## InBiO4 [P2/c]
PBEsol results
mean atomic volume: 13.1 Å3/atom

## LaIr2In2 [I4/mmm]
r2SCAN results
ρ_0λ along c: 12.14 10⁻¹⁶ Ω m²

## AgCuZnGeTe4 [I-4], -0.75% biaxial strain in the (001) plane
r2SCAN results
remark: without LO-TO splitting
ω_max(Γ): 221 1/cm

## TiCu2Ga [P4/mmm]
r2SCAN results
mean atomic volume: 13.7 Å3/atom